{"compound": "ordered Cd0.5Hg0.5S0.5Se0.5(11-20) surface", "space_group": "P3m1", "system": "8.6 Å thin film", "method": "Stillinger-Weber (force field)", "surface energy γ [J/m2]": 0.70}
{"compound": "YNi2B2C(100) surface", "space_group": "I4/mmm", "system": "7.1 Å thin film", "method": "r2SCAN", "remark": "doubtful: it includes the strain energy of another functional's geometry", "surface energy γ [J/m2]": 2.35}
{"compound": "Al2GaAs3(100) surface", "space_group": "I-4m2", "system": "6.0 Å thin film", "method": "TPSS", "remark": "doubtful: it includes the strain energy of another functional's geometry", "surface energy γ [J/m2]": 0.73}
{"compound": "GaP(0001) surface", "space_group": "R-3m", "system": "12.9 Å thin film", "observed": "GaP (zinc-blende, F-43m): surface energy = 1.9 J/m² ((110) face)", "method": "PBE+D3", "surface energy γ [J/m2]": 1.60}
{"compound": "ScAlN2", "space_group": "P4/mmm", "system": "(110) surface, 8.6 Å film", "method": "r2SCAN", "surface energy γ [J/m2]": 1.12}
{"compound": "LaBi2(110) surface", "space_group": "Cmce", "system": "4.6 Å thin film", "method": "PBEsol", "surface energy γ [J/m2]": 0.52}
{"compound": "cubic ScB12(001) surface", "system": "11.1 Å thin film", "method": "r2SCAN+rVV10", "remark": "doubtful: it includes the strain energy of another functional's geometry", "surface energy γ [J/m2]": 4.25}
{"compound": "Pt2Si(101) surface", "space_group": "I4/mmm", "system": "9.8 Å thin film", "method": "PBEsol", "surface energy γ [J/m2]": 1.53}